DFT results

Crystal	Space group	Case	Method	Remark	Surface energy σ [J/m^2]
monoclinic Ti₄Nb₂CN₅	C2/m	(100) surface, 4.5 Å slab	PET-OMAD-S (machine-learned potential)	-	2.73
tetragonal ordered Mg₀.₂Zn₀.₈Rh	P4/mmm	(110) surface, 6.4 Å slab	PET-OMAD-S (machine-learned potential)	-	1.82
tetragonal CoNi₄	I4/m	(001) surface, 6.9 Å slab	HSE06	doubtful: it includes the strain energy of another functional's geometry	1.71
orthorhombic Y₇Pt₂Se₂	Imm2	(010) surface, 22.6 Å slab	r2SCAN	-	1.48
tetragonal V₃Fe₂	P4/mmm	(110) surface, 8.1 Å slab	r2SCAN+rVV10	doubtful: it includes the strain energy of another functional's geometry	2.79
orthorhombic SrPdNiAl₅	Imm2	(010) surface, 10.8 Å slab	PET-OMat-S (machine-learned potential)	-	1.11
rhombohedral PbSnSe₂	R-3m	(11-20) surface, 10.6 Å slab	PBEsol	-	0.47
monoclinic Cu₂ZnSnSeTe₃	Cm	(010) surface, 12.7 Å slab	PET-OMAD-S (machine-learned potential)	-	0.46
BaAgP	P63/mmc	(11-20) surface, 6.6 Å film	PBEsol	-	0.90
monoclinic La₃Al₄Ge₂	C2/m	(010) surface, 6.5 Å slab	HSE06	doubtful: it includes the strain energy of another functional's geometry	1.20
orthorhombic ScNiCu	Cmcm	(100) surface, 7.9 Å slab	r2SCAN+rVV10	-	2.00
InB2P2As	P3m1	(11-20) surface, 7.0 Å film	SCAN+rVV10	doubtful: it includes the strain energy of another functional's geometry	0.59
monoclinic TaWMo₃	Cm	(010) surface, 6.7 Å slab	PBEsol	-	3.29
CoMnS3	P21/m	(010) surface, 8.2 Å film	PET-OMat-S (machine-learned potential)	-	0.66
Ta2AuAl	I4/mmm	(100) surface, 7.8 Å film	HSE06	doubtful: it includes the strain energy of another functional's geometry	2.36
tetragonal MgSO₄	I4₁/amd	(110) surface, 4.7 Å slab	HSE06	-	0.35